Mg:ZrO2 in the antipolar Pbca phase, 3.12 cation% Mg, with compensating V_O on 1.56% of O sites, epitaxially strained to the (001) plane of the polar phase at -2% biaxial strain, in its own lowest-energy orientation, single Zr31MgO63 SQS / DFT (LDA) (remark: not checked against measurements) / energy relative to the polar Pca21 film: -41.4 meV per formula unit
antipolar orthorhombic (Pbca) HfO2 with Sr on 3.12% of the cation sites and compensating vacancies on 1.56% of the O sites, clamped to the polar phase's (111) plane at -3% biaxial strain, in its own lowest orientation, one quasi-random Hf31SrO63 cell / DFT-PBEsol (remark: not checked against measurements) / energy relative to the polar Pca21 film: -29.0 meV per formula unit
Sr:ZrO2 in the antipolar Pbca phase, 3.12 cation% Sr, with compensating V_O on 1.56% of O sites, epitaxially strained to the (111) plane of the polar phase at +1% biaxial strain, in its own lowest-energy orientation, single Zr31SrO63 SQS / HSE06 on r2SCAN+rVV10 geometries (remark: not checked against measurements) / energy relative to the polar Pca21 film: -2.7 meV per formula unit
La:Hf0.5Zr0.5O2 in the antipolar Pbca phase, 6.25 cation% La, with compensating V_O on 1.56% of O sites, epitaxially strained to the (111) plane of the polar phase at +2% biaxial strain, in its own lowest-energy orientation, single Hf15Zr15La2O63 SQS / HSE06 on r2SCAN+rVV10 geometries (remark: not checked against measurements) / energy relative to the polar Pca21 film: -2.6 meV per formula unit
tetragonal (P42/nmc) ZrO2:Ba with Ba at a cation-site fraction of 3.12% and compensating V_O at an O-site fraction of 1.56%, epitaxially strained to the (111) plane of the polar phase at -2% biaxial strain, in its own lowest-energy orientation, single Zr31BaO63 SQS / DFT-PBEsol (remark: the same calculation in r2SCAN+rVV10 missed its lab check; the tetragonal cell is distorted, and is tetragonal only on average) / energy relative to the polar Pca21 film: -4.6 meV per formula unit
Gd:Hf0.5Zr0.5O2 in the antipolar Pbca phase, 6.25 cation% Gd, with compensating V_O on 1.56% of O sites, epitaxially strained to the (111) plane of the polar phase at +2% biaxial strain, in its own lowest-energy orientation, single Hf15Zr15Gd2O63 SQS / DFT-PBEsol (remark: not checked against measurements) / energy relative to the polar Pca21 film: -7.2 meV per formula unit
Y-substituted m-phase Hf0.5Zr0.5O2 (P21/c) with an Y cation fraction of 6.25% and a compensating O-vacancy fraction of 1.56%, epitaxially strained to the (001) plane of the polar phase at -3% biaxial strain, in its own lowest-energy orientation, single Hf15Zr15Y2O63 SQS / DFT (r2SCAN) (remark: not checked against measurements) / energy relative to the polar Pca21 film: -28.5 meV per formula unit
polar orthorhombic (Pca21) ZrO2, clamped to the polar phase's (001) plane at -2% biaxial strain, in its own lowest orientation / RPA@r2SCAN on r2SCAN+rVV10 geometries (remark: not checked against measurements) / energy relative to the polar Pca21 film: -14.3 meV per formula unit
tetragonal (P42/nmc) ZrO2:Al with Al at a cation-site fraction of 6.25% and compensating V_O at an O-site fraction of 1.56%, epitaxially strained to the (111) plane of the polar phase at +2% biaxial strain, in its own lowest-energy orientation, single Zr30Al2O63 SQS / HSE06 on r2SCAN+rVV10 geometries (remark: the same calculation in r2SCAN+rVV10 missed its lab check; the polar phase is strongly distorted; the tetragonal cell is distorted, and is tetragonal only on average) / energy relative to the polar Pca21 film: 1.1 meV per formula unit
tetragonal polymorph of ZrO2 (P42/nmc) with cerium replacing 6.25% of the host cations, epitaxially strained to the (111) plane of the polar phase at +3% biaxial strain, in its own lowest-energy orientation, single Zr30Ce2O64 SQS / DFT (LDA) (remark: the same calculation in r2SCAN+rVV10 missed its lab check; the tetragonal cell is distorted, and is tetragonal only on average) / energy relative to the polar Pca21 film: -11.7 meV per formula unit
m-phase ZrO2 (P21/c) with a germanium content of 6.25% of all cations, epitaxially strained to the (001) plane of the polar phase at +1% biaxial strain, in its own lowest-energy orientation, single Zr30Ge2O64 SQS / DFT-PBEsol (remark: not checked against measurements) / energy relative to the polar Pca21 film: -46.9 meV per formula unit
antipolar orthorhombic (Pbca) ZrO2 with Ca on 3.12% of the cation sites and compensating vacancies on 1.56% of the O sites, clamped to the polar phase's (111) plane at +2% biaxial strain, in its own lowest orientation, one quasi-random Zr31CaO63 cell / DFT (r2SCAN) (remark: not checked against measurements) / energy relative to the polar Pca21 film: 3.5 meV per formula unit